Simulation summary

Within HSE06, TiGeO4 (Cmmm) is found to have a mean atomic volume of 9.8 Å^3/atom.